Computed values

LiSrBi (P4/nmm)
functional: AM05
bulk modulus B: 30 GPa

CaPdBN(100) (P4/nmm), 9.3 Å slab
functional: HISS
electron affinity χ: 2.8 eV

CdClI (P21/m), 2D sheet, 2-layer slab
functional: LDA
valence band maximum below the vacuum level: 6.6 eV

Ba4SnP (P4/mmm), (101) surface, 18.2 Å film
functional: HISS+SOC
remark: doubtful: it includes the strain energy of another functional's geometry
E_surf: 0.3 J/m^2